Relaxed structures from a DFT study of a Si vacancy near the interface of SiO2 on Si0.75Ge0.25(110) strained to Si

They can include metastable forms and reference structures, such as a clean host or a free molecule. Learned potentials proposed many of the starting structures, and made any amorphous part.

A periodic cell (Ge48H12O146Si255), relaxed in HSE06:
461
Lattice="10.8886 11.5491 0 -10.8886 11.5491 0 -0.1192 0.8476 31.2664" pbc="T T T"
Si 1.514 4.065 0.562
Si -2.92 6.059 0.647
Si -2.947 13.687 0.649
Si 1.511 15.623 0.561
Si -2.931 17.602 0.65
Si 2.863 6.011 0.694
Si 1.475 7.878 0.681
Si -8.16 9.856 0.735
Si 2.739 9.855 0.746
Si -9.395 11.841 0.656
Si 1.513 11.845 0.652
Si 7.932 13.691 0.661
Si 2.863 17.568 0.692
Si 1.464 19.428 0.673
Si -2.817 9.912 0.821
Si 8.052 9.912 0.827
Si -7.985 13.717 0.798
Si 2.906 13.735 0.801
Si -4.208 15.653 0.837
Si -4.178 8.012 0.859
Si 6.7 8.005 0.877
Si -4.256 11.744 0.861
Si 6.621 11.75 0.876
Si 6.687 15.666 0.862
Si -0.013 0.266 2.527
Si -1.397 2.172 2.478
Si 0.014 4.088 2.459
Si -1.389 5.996 2.478
Si 0.014 11.819 2.523
Si -1.379 13.716 2.461
Si 0.015 15.646 2.467
Si -1.401 17.546 2.478
Ge 0.026 7.918 2.602
Si -1.337 9.891 2.631
Ge 0.006 19.474 2.584
Si -1.368 21.441 2.641
Si 4.028 6.008 2.73
Si -6.899 9.873 2.719
Si 3.99 9.878 2.736
Si 4.026 17.572 2.729
Ge -5.49 7.967 2.816
Ge 5.386 7.96 2.838
Si -5.525 11.752 2.8
Si 5.343 11.774 2.811
Si -6.839 13.678 2.808
Si 4.05 13.711 2.814
Ge -5.491 15.63 2.804
Ge 5.41 15.654 2.839
Si 1.282 4.116 4.482
Si -2.668 6.016 4.513
Si -2.712 13.694 4.456
Si 8.16 13.714 4.484
Si 1.271 15.689 4.505
Si -2.696 17.561 4.503
Si 2.665 5.995 4.62
Si 1.318 7.9 4.645
Ge -2.653 9.845 4.637
Ge 8.16 9.862 4.624
Si -9.69 11.762 4.569
Si -4.072 11.782 4.628
Si 1.238 11.79 4.563
Si 6.78 11.811 4.641
Si -4.01 15.627 4.622
Si 2.659 17.571 4.616
Si 1.281 19.462 4.627
Si -4.049 7.91 4.688
Si 6.806 7.902 4.724
Ge -8.254 9.865 4.653
Ge 2.647 9.873 4.678
Ge -8.298 13.691 4.652
Ge 2.604 13.728 4.665
Si 6.869 15.656 4.684
Ge -1.421 2.134 6.495
Ge -0.006 4.116 6.489
Si 4.095 5.965 6.509
Si -1.364 6.059 6.482
Si 10.786 11.714 6.531
Si -0.033 11.759 6.53
Ge -1.43 13.685 6.483
Si -5.399 15.636 6.486
Ge -0.042 15.678 6.51
Si -1.427 17.615 6.486
Si 4.08 17.566 6.51
Si -5.449 7.94 6.577
Si 0.087 7.882 6.642
Si 5.404 7.914 6.627
Si -1.3 9.809 6.624
Si -6.804 9.862 6.566
Si 4.086 9.866 6.604
Si -5.423 11.764 6.55
Si 5.457 11.78 6.585
Ge -6.812 13.709 6.577
Ge 4.076 13.733 6.606
Si 5.473 15.671 6.569
Si -0.055 19.496 6.563
Si -1.466 21.36 6.64
Ge -2.749 6.042 8.43
Si -4.157 15.626 8.444
Ge -2.829 17.596 8.439
Si 1.372 4.053 8.459
Si -4.13 7.986 8.526
Si -8.157 9.829 8.494
Si 2.756 9.833 8.55
Si -2.718 9.865 8.496
Ge -9.578 11.742 8.454
Si -4.083 11.778 8.47
Ge 1.347 11.782 8.49
Si 6.787 11.79 8.516
Si -8.222 13.678 8.495
Si -2.789 13.719 8.46
Si 2.698 13.745 8.543
Si 8.135 13.719 8.483
Si 1.325 15.631 8.487
Si 6.781 15.632 8.501
Ge 2.71 17.574 8.474
Si 1.322 19.514 8.476
Si 1.528 7.836 8.593
Si 8.017 9.793 8.576
Ge 3.01 5.791 8.652
Si 6.535 7.875 8.699
Ge -5.78 15.857 10.189
Si -1.366 2.206 10.392
Si 0.05 4.103 10.391
Ge -1.308 6.066 10.391
Si 0.077 8.012 10.443
Si -1.344 9.888 10.401
Ge -5.477 11.813 10.41
Si -0.052 11.838 10.441
Si -6.895 13.745 10.397
Si -1.431 13.752 10.377
Si -0.034 15.644 10.404
Ge -1.378 17.617 10.393
Si 4.078 17.637 10.425
Si -0.002 19.568 10.426
Si -1.412 21.436 10.417
Si -0.055 23.355 10.425
Si -5.456 7.989 10.471
Si -6.857 9.863 10.454
Si 4.014 9.864 10.536
Ge 5.41 11.811 10.469
Si 4.006 13.748 10.475
Ge 5.417 15.672 10.459
Si 5.103 7.801 10.742
Ge 3.03 6.356 12.13
Si 1.536 4.286 12.213
Si -2.88 13.843 12.231
Si -4.305 15.772 12.234
Si -9.54 11.845 12.326
Si -8.194 13.788 12.338
Si 8.159 13.776 12.305
Si 1.304 15.69 12.34
Ge 2.671 17.648 12.342
Ge -2.733 6.079 12.367
Si -4.136 8.015 12.421
Si 1.363 8.078 12.409
Si -8.181 9.933 12.399
Ge -2.715 9.923 12.364
Ge 8.129 9.916 12.383
Si -4.119 11.862 12.368
Si 1.313 11.882 12.366
Si 6.788 11.876 12.412
Si 2.669 13.786 12.395
Si 6.797 15.669 12.402
Ge -2.813 17.63 12.363
Si 1.301 19.603 12.389
Si 6.685 8.017 12.479
Si 2.677 10 12.454
Ge -1.272 2.307 14.179
Si 0.144 4.265 14.178
Ge -1.457 13.852 14.186
Si -1.319 6.106 14.276
Ge 4.116 6.148 14.321
Si 0.004 8.02 14.34
Si -5.47 11.858 14.293
Ge -0.043 11.864 14.323
Si 5.429 11.874 14.328
Si -6.83 13.757 14.254
Si 4.058 13.761 14.294
Si -5.491 15.68 14.261
Si -0.017 15.743 14.274
Si 5.434 15.654 14.313
Si -1.39 17.646 14.281
Ge 4.104 17.646 14.317
Si -0.042 19.558 14.326
Ge 0.026 23.364 14.314
Si -5.456 8.064 14.378
Si -6.853 9.949 14.366
Si -1.392 9.899 14.352
Si 4.035 9.975 14.403
Si -1.409 21.445 14.358
Si 5.446 8.097 14.467
Si 1.481 4.147 16.107
Si 1.446 15.684 16.127
Ge -2.784 6.092 16.164
Si 2.726 6.092 16.244
Si -2.805 9.941 16.235
Si -4.131 11.859 16.223
Si 6.805 11.896 16.229
Si -8.102 13.754 16.212
Ge -2.706 13.792 16.246
Si 2.775 13.761 16.245
Ge 8.271 13.815 16.208
Si -4.164 15.687 16.198
Si 6.77 15.677 16.23
Ge -2.818 17.647 16.186
Si 2.725 17.615 16.249
Si -8.179 9.951 16.348
Si 8.102 9.964 16.259
Si -9.524 11.882 16.303
Si 1.327 11.912 16.307
Ge 1.297 19.549 16.337
Si -4.186 8.049 16.371
Ge 1.305 8.024 16.362
Si 6.718 8.081 16.433
Si 2.692 9.989 16.367
Si 0.212 4.237 18.03
Si -1.357 5.971 18.03
Si -1.371 17.519 18.037
Si -1.188 2.369 18.145
Si 0.192 15.78 18.051
Si 4.047 6.032 18.176
Si -0.234 8.013 18.239
Si -1.483 10.01 18.152
Si -5.437 11.823 18.179
Si 5.484 11.845 18.181
Si -0.039 11.853 18.243
Si -6.767 13.762 18.162
Si 4.134 13.768 18.181
Si -1.224 13.916 18.154
Si -5.449 15.695 18.172
Si 5.473 15.686 18.194
Si 4.048 17.553 18.179
Si -0.229 19.555 18.229
Si -1.458 21.567 18.166
Si -0.007 23.403 18.239
Si -5.6 7.969 18.35
Si 5.285 7.994 18.371
Si -6.888 10.001 18.351
Si 4.006 10.038 18.355
O -2.269 5.524 19.333
H -7.693 13.756 19.331
O 8.652 14.329 19.348
O -2.275 17.083 19.348
O 1.078 4.377 19.441
H 3.229 13.764 19.367
O -2.246 14.338 19.375
O 3.136 6.005 19.545
O -2.37 10.149 19.538
O -4.469 11.753 19.51
O 6.44 11.758 19.519
O -4.492 15.687 19.519
O 1.05 15.919 19.466
O 8.543 10.156 19.552
O -10.003 11.637 19.604
O 0.856 11.623 19.605
O 6.409 15.678 19.557
O 3.144 17.509 19.55
O -7.752 10.305 19.734
O 3.153 10.368 19.739
O -4.808 7.7 19.789
O 6.068 7.712 19.811
Si -2.904 4.148 19.906
Si -2.928 15.71 19.908
Si 1.934 5.366 20.401
Si -3.477 10.889 20.443
Si 1.93 16.902 20.412
Si 0.303 7.958 20.509
Si 7.431 10.895 20.453
Si 0.297 19.498 20.503
Si -9.104 10.684 20.557
Si 1.785 10.698 20.556
O 1.124 9.282 20.949
O 1.036 6.579 20.97
O 1.054 18.136 20.972
O 1.08 20.84 20.957
H -1 8.002 21.196
H -1.015 19.515 21.175
Si -4.778 8.213 21.317
Si 6.106 8.23 21.335
O -4.244 9.738 21.279
O 6.662 9.746 21.29
O -2.602 4.14 21.466
O -2.827 11.92 21.501
O 8.079 11.925 21.512
O -2.667 15.712 21.476
O 2.505 4.537 21.652
O 2.491 16.076 21.669
O -8.923 11.478 21.941
O 1.946 11.49 21.944
O -6.25 8.238 22.006
O 4.633 8.269 22.018
O -3.891 7.243 22.284
O -3.907 18.801 22.303
O -7.818 13.673 22.572
O 3.079 13.667 22.586
O -5.947 15.53 22.568
O 4.94 15.534 22.567
Si -7.543 15.255 22.725
Si 3.346 15.251 22.734
Si -2.167 4.61 22.926
Si -2.192 16.162 22.93
O -1.706 6.169 22.999
Si -3.198 12.388 23.002
Si 7.695 12.396 23.008
O -4.289 13.568 23.018
O 6.602 13.574 23.012
O -1.723 17.718 23.009
Si -8.814 12.541 23.15
Si 2.069 12.545 23.157
O -0.957 15.267 23.426
O -0.936 3.723 23.451
Si -2.782 7.284 23.484
Si -2.792 18.84 23.496
O 0.695 1.691 23.631
Si -6.431 8.353 23.611
Si 4.452 8.367 23.623
O 0.693 13.255 23.629
Si -4.82 14.97 23.599
Si 6.076 14.978 23.592
O -2.461 8.874 23.664
O -2.466 20.429 23.674
O -3.532 4.396 23.791
O -3.874 11.163 23.772
O 7.016 11.172 23.779
O -1.863 12.82 23.771
O 9.024 12.833 23.785
O -3.541 15.939 23.817
O -7.657 9.312 23.984
O 3.22 9.316 24
Si -0.685 2.298 24.179
O 4.107 6.894 24.219
Si -0.696 13.849 24.166
O 4.105 18.434 24.216
O 2.926 4.071 24.255
O -5.05 8.917 24.253
O 5.832 8.934 24.267
O 2.934 15.616 24.266
Si -3.65 9.719 24.411
Si 7.236 9.729 24.421
O -8.205 11.798 24.457
O 2.667 11.799 24.467
O 0.812 21.627 24.843
H 0.39 9.213 24.876
O 0.798 10.078 24.862
H 0.403 20.762 24.85
O -3.042 6.854 25.046
Si -8.482 10.288 24.977
Si 2.394 10.29 24.992
O -5.566 14.825 25.038
O 5.34 14.838 25.036
O -3.053 18.41 25.058
Si -7.01 15.357 25.548
Si 3.894 15.359 25.554
Si 3.601 6.709 25.75
Si 3.604 18.257 25.749
O -0.766 2.546 25.785
O -0.778 14.102 25.772
O 1.998 6.961 25.862
O 2.001 18.507 25.864
O -3.282 9.943 25.965
O 7.604 9.955 25.975
O -0.597 18.7 26.148
O -0.596 7.149 26.156
O -1.826 4.882 26.345
O 3.996 5.241 26.297
Si -2.078 6.476 26.295
O -1.828 16.437 26.344
O 4.004 16.793 26.303
Si -2.08 18.031 26.298
O -7.991 10.044 26.507
O 2.889 10.044 26.52
H -4.22 12.264 26.499
H 6.655 12.269 26.515
O -7.651 14.247 26.512
O 3.262 14.245 26.52
O -6.522 7.848 26.585
O 4.36 7.846 26.594
Si 0.809 18.589 26.949
Si -1.419 3.444 26.962
Si 0.811 7.035 26.953
Si -4.102 10.896 27.002
Si 6.777 10.9 27.013
Si -1.423 14.997 26.955
O -5.552 10.259 27.212
O 5.329 10.258 27.217
Si -6.802 9.275 27.292
Si 4.08 9.273 27.301
O -2.764 7.03 27.645
O -2.744 14.351 27.642
O 8.147 14.349 27.651
O -2.757 18.586 27.652
O -9.499 12.852 27.828
O 1.397 12.855 27.823
O 0.899 5.768 27.921
O 1.02 8.307 27.91
Si -8.227 13.833 27.95
O 0.89 17.329 27.927
O 1.013 19.869 27.896
Si 2.666 13.839 27.952
O -0.394 3.597 28.206
O -0.393 15.148 28.196
O -3.375 10.889 28.442
O 7.501 10.888 28.455
O -0.992 12.027 28.588
O 9.884 12.025 28.594
O 2.19 3.629 28.722
O -1.183 9.43 28.741
O 2.188 15.188 28.714
O -1.193 20.979 28.747
Si 0.81 4.459 28.835
O -7.021 8.878 28.85
O -7.116 13.049 28.827
O 3.767 13.056 28.844
Si 0.805 16.014 28.832
O 3.866 8.876 28.86
O -3.491 16.498 28.945
O -3.494 4.947 28.951
Si -3.463 6.544 29.009
Si -10.331 12.117 28.996
Si 0.57 12.117 28.992
Si -3.417 14.902 29.011
Si 7.473 14.901 29.019
Si -3.461 18.095 29.012
O -4.971 7.128 29.099
Si 0.378 9.182 29.087
Si -1.934 10.814 29.114
Si 8.943 10.812 29.123
O -4.938 14.393 29.107
O 5.953 14.389 29.113
O -4.969 18.681 29.102
Si 0.37 20.732 29.081
O 1.139 10.609 29.155
O 1.128 22.159 29.159
Si -6.123 7.978 29.86
Si 4.762 7.971 29.868
Si -6.075 13.608 29.927
Si 4.811 13.618 29.938
O -2.577 6.976 30.308
O -2.564 14.456 30.326
O 8.32 14.46 30.34
O -2.58 18.526 30.314
O 0.569 4.838 30.388
O -10.209 12.862 30.427
O 0.695 12.862 30.424
O 0.564 16.388 30.387
O 0.498 8.513 30.549
O 0.5 20.05 30.536
O 3.774 6.961 30.663
O -2.036 10.893 30.717
O 8.839 10.892 30.727
O 3.776 18.527 30.665
O -5.364 12.446 30.794
O 5.51 12.454 30.811
O -5.372 8.978 30.879
O 5.5 8.966 30.901
H -7.331 10.729 30.866
H 3.577 10.719 30.885
O -6.898 14.571 30.93
O 3.995 14.594 30.935
H -5.288 16.541 30.976
H 5.588 16.559 31.017

A periodic cell (Ge48H12O146Si255, charge -1, net moment 1 μB), relaxed in HSE06:
461
Lattice="10.8886 11.5491 0 -10.8886 11.5491 0 -0.1192 0.8476 31.2664" pbc="T T T"
Si 1.523 4.076 0.568
Si 1.518 15.631 0.561
Si -2.918 17.615 0.643
Si 2.871 6.021 0.701
Si -2.909 6.068 0.652
Si 1.48 7.886 0.691
Si -8.148 9.866 0.737
Si 2.746 9.864 0.749
Si -9.383 11.853 0.655
Si 1.518 11.853 0.657
Si -2.936 13.698 0.652
Si 7.943 13.701 0.666
Si 2.872 17.575 0.694
Si 1.476 19.437 0.674
Si -2.809 9.921 0.829
Si 8.064 9.924 0.822
Si -7.973 13.729 0.802
Si 2.913 13.743 0.802
Si -4.194 15.667 0.837
Si -4.169 8.02 0.864
Si 6.711 8.018 0.866
Si -4.245 11.755 0.87
Si 6.631 11.76 0.877
Si 6.698 15.675 0.866
Si 0.003 0.281 2.525
Si -1.384 2.186 2.483
Si 0.028 4.102 2.472
Si -1.38 6.006 2.486
Si 0.022 11.828 2.529
Si -1.37 13.726 2.465
Si 0.025 15.656 2.466
Si -1.389 17.557 2.472
Ge 0.035 7.928 2.614
Si -1.33 9.9 2.639
Ge 0.018 19.486 2.583
Si -1.353 21.456 2.632
Si 4.036 6.021 2.737
Si -6.886 9.885 2.72
Si 3.998 9.888 2.737
Si 4.037 17.58 2.73
Ge -5.479 7.976 2.82
Ge 5.398 7.972 2.824
Si -5.514 11.765 2.807
Si 5.353 11.784 2.811
Si -6.822 13.696 2.809
Si 4.059 13.719 2.814
Ge -5.475 15.647 2.805
Ge 5.42 15.662 2.843
Si 1.297 4.136 4.5
Si -2.658 6.027 4.522
Si -2.703 13.706 4.461
Si 8.173 13.726 4.489
Si 1.284 15.696 4.502
Si -2.681 17.574 4.497
Si 2.686 6.013 4.638
Ge -2.645 9.856 4.648
Ge 8.178 9.877 4.614
Si -9.66 11.789 4.558
Si -4.064 11.794 4.638
Si 1.245 11.799 4.568
Si 6.792 11.822 4.641
Si -3.998 15.641 4.626
Si 2.67 17.58 4.615
Si 1.298 19.474 4.624
Si -4.041 7.92 4.694
Si 1.327 7.91 4.659
Si 6.821 7.917 4.706
Ge -8.241 9.88 4.653
Ge 2.656 9.882 4.681
Ge -8.275 13.716 4.654
Ge 2.614 13.735 4.665
Si 6.878 15.665 4.689
Ge -1.407 2.152 6.502
Ge 0.01 4.134 6.514
Si 4.113 5.985 6.533
Si -1.355 6.072 6.494
Si 10.824 11.747 6.514
Si -0.027 11.768 6.537
Ge -1.425 13.696 6.491
Si -5.385 15.655 6.493
Ge -0.029 15.685 6.505
Si -1.406 17.624 6.477
Si 4.087 17.574 6.512
Si 5.437 7.934 6.614
Si -5.444 7.951 6.582
Si -1.292 9.816 6.636
Si -6.796 9.875 6.571
Si 4.096 9.87 6.603
Si -5.417 11.78 6.559
Si 5.465 11.786 6.583
Ge -6.802 13.729 6.59
Ge 4.084 13.739 6.607
Si 5.478 15.679 6.572
Si -0.037 19.509 6.555
Si -1.413 21.399 6.607
Si 0.102 7.89 6.664
Ge -2.747 6.054 8.438
Ge -2.807 17.618 8.42
Si 1.382 4.073 8.495
Si -4.127 7.997 8.532
Si -8.154 9.84 8.497
Si 8.091 9.847 8.527
Si -2.718 9.879 8.506
Ge -9.567 11.758 8.459
Si -4.083 11.797 8.483
Ge 1.356 11.78 8.494
Si 6.795 11.803 8.512
Si -8.217 13.695 8.508
Si -2.791 13.743 8.466
Si 2.703 13.747 8.544
Si 8.134 13.729 8.483
Si 1.331 15.634 8.486
Si 6.785 15.644 8.503
Si -4.158 15.657 8.459
Ge 2.713 17.58 8.475
Si 1.329 19.522 8.476
Si 1.543 7.836 8.62
Si 6.644 7.964 8.637
Si 2.771 9.833 8.555
Ge 3.047 5.799 8.699
Ge -5.81 15.914 10.193
Si -1.378 2.203 10.396
Si 0.035 4.089 10.421
Ge -1.307 6.062 10.4
Si -1.34 9.882 10.409
Ge -5.491 11.839 10.421
Si -0.051 11.833 10.442
Si -6.905 13.78 10.419
Si -1.43 13.752 10.382
Si -0.032 15.643 10.402
Ge -1.373 17.617 10.388
Si 4.08 17.644 10.426
Si 0.001 19.57 10.423
Si -1.397 21.447 10.414
Si -0.048 23.361 10.431
Si -5.46 8 10.475
Si 0.082 8.004 10.469
Si 4.057 9.832 10.519
Si -6.858 9.876 10.46
Ge 5.403 11.806 10.462
Si 4.014 13.751 10.472
Ge 5.417 15.678 10.461
Si 5.239 7.817 10.584
Ge 2.948 6.212 12.079
Si -2.894 13.856 12.228
Si -4.323 15.79 12.234
Si 1.442 4.247 12.301
Si -9.542 11.837 12.338
Si 8.145 13.766 12.313
Si 1.306 15.671 12.337
Ge 2.667 17.635 12.341
Ge -2.74 6.077 12.373
Si -4.14 8.015 12.425
Si 1.362 7.999 12.438
Si 6.686 8.029 12.423
Si -8.189 9.925 12.402
Ge -2.721 9.926 12.367
Si 2.684 9.929 12.428
Ge 8.137 9.913 12.383
Si 1.331 11.835 12.355
Si -4.124 11.868 12.373
Si 6.782 11.866 12.406
Si -8.224 13.787 12.356
Si 2.667 13.76 12.388
Si 6.793 15.665 12.405
Ge -2.817 17.639 12.354
Si 1.299 19.593 12.389
Ge -1.323 2.274 14.218
Si 0.071 4.215 14.229
Ge -1.458 13.839 14.175
Si -1.34 6.095 14.294
Ge 4.039 6.129 14.286
Si -0.019 8.013 14.344
Ge -0.043 11.846 14.307
Si -5.481 11.858 14.296
Si 5.415 11.853 14.319
Si 4.052 13.745 14.289
Si -6.841 13.757 14.257
Si 5.424 15.642 14.312
Si -5.518 15.691 14.261
Si -0.021 15.734 14.268
Si -1.395 17.637 14.272
Ge 4.099 17.637 14.316
Si -0.05 19.549 14.325
Ge 0.016 23.356 14.325
Si -5.464 8.059 14.379
Si 5.415 8.058 14.409
Si -6.859 9.945 14.367
Si -1.408 9.89 14.36
Si 4.025 9.95 14.385
Si -1.411 21.44 14.36
Si 1.46 4.137 16.127
Si 1.441 15.673 16.121
Ge -2.807 6.081 16.175
Si -2.822 9.938 16.24
Si 8.078 9.939 16.249
Si -4.145 11.855 16.227
Si 6.77 11.865 16.235
Si 2.765 13.748 16.237
Si -8.112 13.75 16.219
Ge -2.714 13.785 16.234
Ge 8.227 13.781 16.235
Si -4.176 15.678 16.188
Si 6.749 15.663 16.237
Ge -2.829 17.637 16.175
Si 2.718 17.606 16.247
Si 2.717 6.078 16.252
Si -8.188 9.945 16.348
Si -9.53 11.878 16.31
Si 1.32 11.896 16.297
Ge 1.291 19.541 16.333
Si -4.201 8.042 16.376
Ge 1.289 8.006 16.362
Si 6.684 8.058 16.39
Si 2.682 9.968 16.353
Si 0.194 4.225 18.046
Si -1.375 5.96 18.038
Si 0.183 15.771 18.043
Si -1.38 17.511 18.026
Si -1.232 13.906 18.141
Si -1.21 2.355 18.155
Si 4.027 6.015 18.183
Si -0.248 8.003 18.239
Si -1.493 10.002 18.151
Si -5.449 11.82 18.183
Si -0.047 11.844 18.232
Si 5.455 11.823 18.185
Si -6.777 13.758 18.166
Si 4.114 13.753 18.18
Si -5.454 15.688 18.168
Si 5.452 15.672 18.198
Si 4.036 17.546 18.181
Si -0.239 19.548 18.223
Si -1.478 21.555 18.155
Si -0.025 23.391 18.237
Si 3.983 10.014 18.35
Si -5.613 7.963 18.351
Si 5.27 7.977 18.353
Si -6.899 9.995 18.353
O -2.286 5.513 19.344
H -7.698 13.757 19.341
O -2.279 17.073 19.343
H 3.203 13.749 19.362
O -2.252 14.326 19.367
O 8.64 14.315 19.37
O 1.05 4.372 19.464
O -2.374 10.148 19.542
O 8.53 10.151 19.547
O -4.482 11.746 19.517
O 6.416 11.746 19.523
O -4.497 15.678 19.518
O 1.038 15.909 19.463
O 3.135 5.979 19.566
O -10.031 11.618 19.611
O 0.844 11.621 19.6
O 6.392 15.663 19.56
O 3.127 17.51 19.552
O -7.768 10.3 19.735
O 3.124 10.33 19.736
O -4.815 7.697 19.791
O 6.068 7.712 19.793
Si -2.922 4.137 19.911
Si -2.931 15.699 19.898
Si 1.918 5.359 20.413
Si -3.483 10.886 20.443
Si 7.418 10.887 20.447
Si 1.913 16.895 20.408
Si 0.281 7.952 20.509
Si 0.283 19.49 20.496
Si -9.121 10.673 20.557
Si 1.764 10.687 20.551
O 1.031 6.583 20.978
O 1.081 9.286 20.962
O 1.033 18.124 20.972
O 1.071 20.826 20.965
H -1.024 7.98 21.195
H -1.03 19.511 21.167
Si -4.781 8.211 21.317
Si 6.103 8.22 21.319
O -4.243 9.734 21.286
O 6.656 9.737 21.292
O -2.631 4.135 21.476
O -2.832 11.918 21.503
O 8.066 11.92 21.507
O -2.665 15.698 21.468
O 2.479 4.533 21.673
O 2.48 16.071 21.667
O -8.936 11.469 21.943
O 1.941 11.486 21.936
O -6.251 8.239 22.009
O 4.631 8.252 22.007
O -3.897 7.24 22.289
O -3.908 18.792 22.29
O -7.828 13.666 22.576
O 3.073 13.664 22.586
O -5.959 15.525 22.568
O 4.933 15.533 22.568
Si -7.556 15.249 22.73
Si 3.337 15.249 22.731
Si -2.18 4.605 22.929
Si -2.194 16.157 22.918
O -1.713 6.162 23.003
Si -3.204 12.387 23.001
Si 7.685 12.391 23.003
O -4.296 13.566 23.017
O 6.593 13.57 23.013
O -1.723 17.713 22.997
Si -8.825 12.534 23.148
Si 2.062 12.539 23.149
O -0.947 3.717 23.448
O -0.96 15.264 23.424
Si -2.784 7.282 23.484
Si -2.793 18.834 23.482
O 0.684 1.683 23.631
Si -6.429 8.352 23.613
Si 4.452 8.357 23.611
O 0.687 13.248 23.625
Si -4.824 14.97 23.593
Si 6.067 14.975 23.592
O -2.461 8.873 23.662
O -2.468 20.424 23.66
O -3.54 4.392 23.803
O -3.878 11.162 23.775
O 7.008 11.167 23.775
O -1.871 12.821 23.774
O 9.013 12.827 23.784
O -3.546 15.94 23.804
O -7.655 9.31 23.989
O 3.222 9.31 23.989
Si -0.696 2.293 24.177
O 4.104 6.888 24.215
Si -0.699 13.847 24.164
O 4.107 18.434 24.218
O 2.924 4.061 24.265
O -5.049 8.915 24.258
O 5.831 8.923 24.257
O 2.925 15.616 24.263
Si -3.649 9.718 24.41
Si 7.233 9.722 24.409
O -8.215 11.795 24.459
O 2.661 11.792 24.459
H 0.407 9.186 24.848
H 0.418 20.74 24.823
O 0.801 10.057 24.86
O 0.812 21.611 24.854
O -3.039 6.856 25.05
Si -8.482 10.284 24.98
Si 2.396 10.281 24.982
O -5.56 14.829 25.037
O 5.33 14.834 25.036
O -3.049 18.407 25.046
Si -7.004 15.357 25.552
Si 3.885 15.358 25.551
Si 3.605 6.71 25.748
Si 3.602 18.257 25.749
O -0.772 2.544 25.784
O -0.775 14.102 25.77
O 2.004 6.966 25.868
O 2 18.512 25.86
O -3.274 9.943 25.964
O 7.604 9.945 25.963
O -0.597 18.701 26.146
O -0.59 7.151 26.157
O -1.82 4.885 26.347
O 4 5.242 26.298
Si -2.073 6.479 26.296
O -1.827 16.437 26.34
O 3.996 16.791 26.302
Si -2.08 18.031 26.29
O -7.986 10.046 26.51
O 2.896 10.04 26.51
H -4.213 12.263 26.5
H 6.664 12.266 26.495
O -7.634 14.245 26.52
O 3.254 14.244 26.517
O -6.524 7.846 26.589
O 4.371 7.847 26.586
Si 0.809 18.592 26.947
Si -1.415 3.446 26.963
Si 0.816 7.039 26.958
Si -4.095 10.895 27.001
Si 6.784 10.899 26.999
Si -1.419 14.999 26.953
O -5.545 10.256 27.206
O 5.335 10.261 27.211
Si -6.797 9.276 27.293
Si 4.088 9.274 27.294
O -2.754 7.036 27.647
O -2.738 14.352 27.643
O -2.761 18.589 27.641
O 8.151 14.354 27.655
O -9.488 12.855 27.826
O 1.401 12.856 27.828
O 0.903 5.771 27.923
O 1.022 8.31 27.916
O 0.895 17.331 27.922
O 1.015 19.871 27.895
Si -8.217 13.836 27.957
Si 2.668 13.841 27.955
O -0.386 3.598 28.204
O -0.389 15.153 28.193
O -3.37 10.888 28.442
O 7.513 10.894 28.438
O -0.989 12.029 28.591
O 9.895 12.031 28.586
O 2.196 3.634 28.722
O -1.179 9.433 28.748
O 2.191 15.191 28.714
O -1.186 20.985 28.744
Si 0.815 4.462 28.839
O -7.109 13.052 28.838
O 3.775 13.062 28.842
Si 0.81 16.018 28.832
O -3.485 4.955 28.95
O -7.011 8.884 28.853
O 3.872 8.876 28.852
O -3.481 16.502 28.939
Si -3.454 6.551 29.013
Si -10.321 12.122 28.994
Si 0.573 12.12 28.998
Si -3.409 14.906 29.012
Si 7.479 14.908 29.022
Si -3.458 18.099 29.006
O -4.962 7.137 29.098
Si 0.382 9.185 29.095
Si -1.931 10.817 29.119
Si 8.951 10.82 29.115
O -4.931 14.397 29.106
O 5.957 14.4 29.112
O -4.969 18.678 29.096
Si 0.377 20.736 29.081
O 1.142 10.612 29.158
O 1.137 22.163 29.154
Si -6.113 7.984 29.864
Si 4.77 7.977 29.864
Si -6.066 13.617 29.934
Si 4.817 13.626 29.938
O -2.567 6.983 30.311
O -2.557 14.462 30.326
O 8.327 14.468 30.341
O -2.573 18.535 30.302
O 0.576 4.841 30.391
O -10.198 12.868 30.424
O 0.698 12.867 30.428
O 0.57 16.395 30.385
O 0.509 20.059 30.537
O 0.504 8.519 30.557
O 3.783 6.977 30.67
O -2.033 10.901 30.721
O 8.843 10.907 30.716
O 3.786 18.532 30.664
O -5.354 12.457 30.802
O 5.521 12.465 30.809
O -5.361 8.985 30.881
O 5.521 8.98 30.879
H -7.321 10.739 30.865
H 3.579 10.725 30.883
O -6.888 14.586 30.93
O 3.999 14.602 30.931
H -5.273 16.551 30.974
H 5.602 16.566 31.018
